DFT results

gaseous Ti(C5Me5)(OMe)2, name: dimethoxo(pentamethylcyclopentadienyl)titanium | ωB97M-V//ωB97X-D3(BJ) | energy change of the cation on relaxation from the neutral geometry -0.19 eV
gaseous Ga(OiPr)2, name: diisopropoxogallium | ωB97M-V//ωB97X-D3(BJ) | energy change of the cation on relaxation from the neutral geometry -1.07 eV | ΔE_relax (anion, neutral geometry → anion geometry) -0.81 eV
gaseous ZnBrI, name: bromoiodozinc | ωB97M-V//ωB97X-D3(BJ) | energy change of the cation on relaxation from the neutral geometry -0.11 eV | ΔE_relax (anion, neutral geometry → anion geometry) -0.92 eV
gaseous Si(OH)(OEt)3, name: triethoxy(hydroxy)silane | ωB97M-V//ωB97X-D3(BJ) | energy change of the cation on relaxation from the neutral geometry -0.65 eV
gaseous GeMe3(tBu), name: (tert-butyl)trimethylgermane | ωB97M-V//ωB97X-D3(BJ) | energy change of the cation on relaxation from the neutral geometry -0.99 eV
gaseous InS, name: indium monosulfide | ωB97M-V//ωB97X-D3(BJ) | energy change of the cation on relaxation from the neutral geometry -0.42 eV | ΔE_relax (anion, neutral geometry → anion geometry) -0.01 eV
gaseous RhMe(CO)2, name: dicarbonyl(methyl)rhodium | ωB97M-V//ωB97X-D3(BJ) | energy change of the cation on relaxation from the neutral geometry -0.69 eV | ΔE_relax (anion, neutral geometry → anion geometry) -0.33 eV
gaseous AlMe3(NH3), name: amminetrimethylaluminium | ωB97M-V//ωB97X-D3(BJ) | energy change of the cation on relaxation from the neutral geometry -0.95 eV